* Sr2Co2O5 (P4/mmm): DFT (PBE) (remark: doubtful) D(E) averaged from about 0.4 eV below to about 0.4 eV above EF 0.549 states/eV per atom, spin polarization near EF -83.90 %